r²SCAN run on Hg2Zn3SSe4 in R3m, no. 160, +2.4% biaxial strain in the (11-20) plane finished: a-axis lattice constant = 4.155 Å, unit cell dimension c = 51.96 Å, density ρ = 6.201 g/cm3, mean nearest-neighbor separation = 2.499 Å, min. S–1NN distance = 2.343 Å, longest S–neighbour distance in the first coordination sphere = 2.582 Å